Computed values

1. Ca3Ga3Ge2SbO14 (P321), (10-10) surface: PBEsol surface energy 0.9 J/m²
2. Sr₁₆Co₇PdMo₈O₄₈ (P1̄), transition: Curie: r2SCAN+U fit to orders Curie-Weiss temperature by the fit to orders -37 K